Simulation summary

Q: What does DFT-r2SCAN give for KYNi3As3O (P4/nmm)?
A: The current spin polarization P (majority minus minority) is 0.0 %, the smallest principal plasma frequency is 0.17 eV, the largest plasma energy ħω_p along any direction is 5.30 eV, the ρλ figure of merit is 14.1 10⁻¹⁶ Ω m², the resistivity times electron mean free path along the axis where the product is smallest is 9.4 10⁻¹⁶ Ω m² and the root-mean-square band velocity at EF is 5.32 10⁵ m/s.

Q: What does r²SCAN+rVV10 give for scandium copper silicide (ScCu2Si2) (I4/mmm, tetragonal)?
A: The current spin polarization P (majority minus minority) is 0.0 %.

Q: What does DFT-r2SCAN give for hafnium niobium boride (HfNbB4) (Immm, orthorhombic)?
A: The current spin polarization P (majority minus minority) is 0.0 %, the smallest principal plasma frequency is 6.11 eV, the largest plasma energy ħω_p along any direction is 7.00 eV, the ρλ figure of merit is 9.8 10⁻¹⁶ Ω m², the resistivity times electron mean free path along the axis where the product is smallest is 9.1 10⁻¹⁶ Ω m² and the worst-axis ρλ product is 10.9 10⁻¹⁶ Ω m².

Task: estimate the r²SCAN+rVV10 result for BrCZr (C2/m, monoclinic).
Answer: current spin polarization P (majority minus minority) 0.0 %, root-mean-square band velocity at EF 7.35 10⁵ m/s, smallest principal plasma frequency 0.52 eV, ρλ figure of merit 22.3 10⁻¹⁶ Ω m², resistivity times electron mean free path along the axis where the product is smallest 13.1 10⁻¹⁶ Ω m² and largest plasma energy ħω_p along any direction 5.38 eV

Q: What does DFT-r2SCAN give for the Zr-Rh-Pd compound Zr4RhPd (I422, tetragonal)?
A: The current spin polarization P (majority minus minority) is 0.0 %.

Q: What does DFT-r2SCAN give for the Mn-Au-Zn compound Mn2AuZn (Fm-3m, cubic)?
A: The current spin polarization P (majority minus minority) is 0.0 %, the smallest principal plasma frequency is 5.67 eV, the largest plasma energy ħω_p along any direction is 5.67 eV, the ρλ figure of merit is 9.6 10⁻¹⁶ Ω m², the resistivity times electron mean free path along the axis where the product is smallest is 9.6 10⁻¹⁶ Ω m² and the worst-axis ρλ product is 9.6 10⁻¹⁶ Ω m².

Q: What does r²SCAN+rVV10 give for potassium copper phosphide (KCu4P2) (P63/mmc, hexagonal)?
A: The current spin polarization P (majority minus minority) is 0.0 %, the root-mean-square band velocity at EF is 6.85 10⁵ m/s, the smallest principal plasma frequency is 0.25 eV, the ρλ figure of merit is 21.1 10⁻¹⁶ Ω m², the resistivity times electron mean free path along the axis where the product is smallest is 14.1 10⁻¹⁶ Ω m² and the largest plasma energy ħω_p along any direction is 5.04 eV.

Task: estimate the r²SCAN+rVV10 result for the Hf-Al-Pb compound Hf5AlPb2 (I4/mcm, tetragonal).
Answer: current spin polarization P (majority minus minority) 0.0 %, root-mean-square band velocity at EF 2.44 10⁵ m/s, smallest principal plasma frequency 1.86 eV, ρλ figure of merit 23.5 10⁻¹⁶ Ω m², resistivity times electron mean free path along the axis where the product is smallest 14.7 10⁻¹⁶ Ω m² and worst-axis ρλ product 33.6 10⁻¹⁶ Ω m²

Task: estimate the r²SCAN+rVV10 result for BCl2Hf2 (R-3m, rhombohedral).
Answer: current spin polarization P (majority minus minority) 0.0 %, root-mean-square band velocity at EF 3.89 10⁵ m/s, smallest principal plasma frequency 0.34 eV, ρλ figure of merit 25.9 10⁻¹⁶ Ω m², resistivity times electron mean free path along the axis where the product is smallest 17.3 10⁻¹⁶ Ω m² and largest plasma energy ħω_p along any direction 3.45 eV